Calculated properties

According to r2SCAN+rVV10, triclinic CsPtHCl$_{6}$ (space group P1) has an effective mass of holes in a direction inclined at 10° to [110] of 1.6 m_e and a hole effective mass at 12 degrees from the direction perpendicular to the ab plane of 3.7 m_e.
According to r2SCAN+rVV10, hexagonal PrTbH$_{2}$I$_{4}$ (space group P$\bar{6}$m2) has an ab-plane hole mass of 1.5 m_e and a m$_{h}$* (∥ c) of 2.2 m_e.
At the r²SCAN level, BaVO2(AsO4) (space group P21/c) shows an effective hole mass parallel to b of 1.8 m_e, an effective hole mass along a direction tilted 4° from the normal to the b–c plane of 4.3 m_e and a hole effective mass at 4° from the c axis of 29 m_e.
According to r2SCAN+rVV10, monoclinic Sr$_{3}$Al$_{2}$As$_{4}$ (space group C2/c) has a hole effective mass at 3 degrees from the direction perpendicular to the ab plane of 0.18 m_e, an effective hole mass parallel to b of 0.80 m_e and a valence-band hole effective mass at an angle of 3° to a of 1.1 m_e.
At the r2SCAN+rVV10 level, triclinic C$_{5}$H$_{13}$KN$_{2}$O$_{9}$P$_{2}$ (space group P$\bar{1}$) shows a valence-band hole effective mass at an angle of 2° to a of 2.7 m_e and a hole effective mass at 4 degrees from the direction perpendicular to the ab plane of 27 m_e.
According to r2SCAN+rVV10, Cs2IrCl2F4 (space group I4/mmm) has an ab-plane hole mass of 5.4 m_e and a m$_{h}$* (∥ c) of 2.8 m_e.
According to r2SCAN+U, LaMgFeSnO6 (space group Pc) has a valence-band hole effective mass at an angle of 11° to a of 2.7 m_e, an effective hole mass parallel to b of 3.0 m_e and a hole effective mass at 11 degrees from the direction perpendicular to the ab plane of 14 m_e.
According to r2SCAN+rVV10, triclinic C$_{11}$H$_{8}$BrN$_{3}$O (space group P$\bar{1}$) has a hole effective mass at 13 degrees from the direction perpendicular to the ab plane of 1.3 m_e, an effective mass of holes at 2° to the b-axis of 4.1 m_e and a valence-band hole effective mass at an angle of 24° to a of 39 m_e.
According to r2SCAN+U, BaLa4Co5O15 (space group P-1) has an effective hole mass along a direction tilted 35° from the normal to the b–c plane of 0.46 m_e, an effective mass of holes in a direction inclined at 21° to [110] of 1.6 m_e and a hole effective mass at 18° from the c axis of 2.1 m_e.
At the r2SCAN+rVV10 level, triclinic HgVO$_{3}$ (space group P$\bar{1}$) shows a valence-band hole effective mass at an angle of 5° to a of 0.44 m_e and an effective mass of holes at 6° to the b-axis of 2.9 m_e.
According to r2SCAN+U, CaV2O4 (space group R3m) has an ab-plane hole mass of 7.6 m_e and a m$_{h}$* (∥ c) of 11 m_e.
At the r2SCAN+rVV10 level, K2PdBi2 (space group Cmcm) shows a m$_{h}$* (∥ c) of 1.1 m_e, an a-axis hole mass m$_{h}$,a of 2.4 m_e and an effective hole mass parallel to b of 3.7 m_e.
According to r²SCAN, rhombohedral BiAm$_{3}$Sn$_{4}$O$_{14}$ (space group R$\bar{3}$m) has an ab-plane hole mass of 3.6 m_e and a m$_{h}$* (∥ c) of 13 m_e.
According to r²SCAN, YAgSnS3 (space group Pnma) has an a-axis hole mass m$_{h}$,a of 0.73 m_e, an effective hole mass parallel to b of 0.77 m_e and a m$_{h}$* (∥ c) of 1.5 m_e.
At the r²SCAN level, BaBeP2O7 (space group P-1) shows an effective mass of holes in a direction inclined at 19° to [110] of 4.4 m_e, an effective mass of holes in a direction inclined at 17° to [1$\bar{1}$0] of 8.4 m_e and a hole effective mass at 17° from the c axis of 32 m_e.
At the r²SCAN level, orthorhombic Ca$_{3}$Ga$_{2}$As$_{4}$ (space group Pnnm) shows an a-axis hole mass m$_{h}$,a of 0.20 m_e, a m$_{h}$* (∥ c) of 0.56 m_e and an effective hole mass parallel to b of 0.61 m_e.
At the r2SCAN+rVV10 level, orthorhombic Rb$_{2}$SnBr$_{4}$ (space group Cmmm) shows a m$_{h}$* (∥ c) of 2.4 m_e, an effective hole mass parallel to b of 5.1 m_e and an a-axis hole mass m$_{h}$,a of 9.7 m_e.
According to r2SCAN+rVV10, Rb3KAu2Sb2 (space group Pm) has an effective mass of holes in a direction inclined at 10° to [101] of 1.5 m_e, an effective hole mass parallel to b of 2.6 m_e and an effective mass of holes in a direction inclined at 6° to [10$\bar{1}$] of 3.5 m_e.
According to r2SCAN+rVV10, monoclinic Rb$_{2}$YInCl$_{6}$ (space group P2$_{1}$/c) has an effective hole mass parallel to b of 1.6 m_e, a hole effective mass at 11 degrees from the direction perpendicular to the ab plane of 1.6 m_e and a valence-band hole effective mass at an angle of 11° to a of 1.7 m_e.
At the r2SCAN+rVV10 level, monoclinic MnTa$_{2}$S$_{6}$ (space group C2/m) shows an effective hole mass parallel to b of 2.0 m_e, a hole effective mass at 17 degrees from the direction perpendicular to the ab plane of 3.2 m_e and a valence-band hole effective mass at an angle of 17° to a of 17 m_e.
According to r2SCAN+rVV10, PtS2 (space group R-3m) has an ab-plane hole mass of 1.2 m_e and a m$_{h}$* (∥ c) of 3.8 m_e.
At the r²SCAN level, monazite-type SrSeO$_{4}$ shows a hole effective mass at 10 degrees from the direction perpendicular to the ab plane of 7.0 m_e, an effective hole mass parallel to b of 7.2 m_e and a valence-band hole effective mass at an angle of 10° to a of 21 m_e.
At the r²SCAN level, Sr5Ag2F12 (space group C2/m) shows an effective hole mass parallel to b of 8.3 m_e.
At the r2SCAN+U level, huntite-type terbium ferroborate shows an ab-plane hole mass of 3.2 m_e and a m$_{h}$* (∥ c) of 4.6 m_e.